Computed values

In2Mn2O7 (Fd-3m, #227), temperature: 300, grain: 50; Boltzmann equation in PET-OMat, on a structure that the potential relaxed and DFT didn't; average κ_L at 300 K (MLIP, BTE): 3.18 W/(m·K); BTE-calculated κ_latt in the direction of easiest heat flow at 300 K (ML interatomic potential): 3.18 W/(m·K); Boltzmann-transport lattice thermal conductivity κ_l along the poorest-conducting direction at 300 K from a machine-learned force field: 3.18 W/(m·K); ratio of largest to smallest principal lattice thermal conductivity at 300 K from the phonon Boltzmann equation with a machine-learnt potential: 1.00; isotopically pure mean κ_L at 300 K (MLIP, BTE): 3.18 W/(m·K); mean relative phonon linewidth at 300 K (BTE, machine-learning potential): 4.21 %
dichromium carbide (Pnnm, #58), nonmagnetic calculation; r²SCAN; V/N: 9.6 Å³/atom
(110)-oriented NbScCa2Si2O10 surface (P-1, #2); r²SCAN; surface energy per unit area: 0.87 J/m²
Li4C4Bi (R-3m, #166); PBEsol; E_form: -0.20 eV/atom
Mn3Au4O8 (P41212); r2SCAN+U; net magnetic moment μ: 0.60 μ_B/atom
Ba2PbInTi2Nb2O12 (P-4m2); r²SCAN; calculated E_gap: 0.00 eV
Al4Ti (I4/m, #87); r²SCAN; bulk modulus B: 105 GPa
LuCuO2 (R-3m), temperature: 300; r²SCAN; LTC in the direction of easiest heat flow at 300 K from the phonon Boltzmann equation at the r2SCAN level: 22.08 W/(m·K); isotope-pure κ_ph at T = 300 K, averaged over directions (BTE, r2SCAN): 20.53 W/(m·K); four-phonon scattering rate of heat-carrying phonons normalized to their total rate at 300 K (Boltzmann equation, r2SCAN functional): 14.3 %; thermal-conductivity-weighted median phonon mean free path at 300 K from r2SCAN BTE calculations: 173.6 nm; phononic thermal conductivity κ_ph parallel to the crystallographic a axis at 300 K from the BTE at the r2SCAN level: 19.47 W/(m·K); lattice contribution to the thermal conductivity along b at 300 K (Boltzmann transport, r2SCAN meta-GGA): 19.47 W/(m·K)
Nb4HfN (I4/mmm, #139); r²SCAN; shear modulus: 53 GPa; Young's modulus (Y): 145 GPa
SnZrBa3O6 (R-3, #148); r²SCAN; mass density: 6.01 g/cm^3; cohesive energy: 5.70 eV/atom
Sc6Al2N (Fm-3m); r²SCAN; E_form: -0.75 eV/atom
CsTiMoO4(AsO4) (P-1); r²SCAN; mass density: 3.75 g/cm^3; cohesive energy: 5.28 eV/atom
(010)-oriented CrZrNdB6 surface (Pbam, #55); r²SCAN; surface energy per unit area: 2.57 J/m²
In2Sc2Te3Se (R3m, #160); r²SCAN; shear modulus: 23 GPa; Young's modulus (Y): 57 GPa
Ti3HfO8 (P-4m2, #115); r2SCAN+U; E_form: -3.42 eV/atom
(0001)-oriented In2CsSb2 surface (P-3m1, #164); r2SCAN+rVV10; surface energy per unit area: 0.37 J/m²
monoclinic sodium nickelate, temperature: 300; Boltzmann equation in the hybrid HSE06; average phonon linewidth-to-frequency ratio at 300 K from the Boltzmann transport equation with HSE06: 1.74 %; wave-like tunneling fraction of κ_L at 300 K from the Boltzmann transport equation with HSE06: 1.20 %
Ga2TlKTe3 (C2/m, #12); r2SCAN+rVV10; mass density: 5.36 g/cm^3; energy above the convex hull of competing phases: 12 meV/atom; cohesive energy: 3.01 eV/atom
Co3PtH2 (R-3m); r²SCAN; shear modulus: 118 GPa; Young's modulus (Y): 300 GPa
TlCs3SiTe4 (P-43n, #218); r2SCAN+rVV10; E_form: -0.83 eV/atom
In2HgSe2 (P-3m1, #164); HSE06; calculated E_g^dir: 1.07 eV; calculated E_gap with SO coupling: 1.04 eV
SnIn2Cd (P4/mmm, #123); G0W0@r2SCAN; hot-electron lifetime at 2 eV (G0W0): 11.6 fs; G0W0 electron inelastic mean free path at 2 eV: 16.3 nm; G0W0 electron inelastic mean free path at 5 eV: 3.0 nm; G0W0 hole lifetime at 2 eV: 9.2 fs; hot-hole inelastic mean free path λ_h at 2 eV from one-shot GW: 11.3 nm
ZnO (P63mc); r2SCAN, Reuss's bound at 300 K; B_R (300 K, r2SCAN): 145.8 GPa; vs measured: ZnO (wurtzite, P63mc): bulk modulus 142.4 GPa
PbBaS3 (Pnma, #62); r²SCAN; mass density: 5.62 g/cm^3; energy above the convex hull of competing phases: 160 meV/atom; cohesive energy: 3.85 eV/atom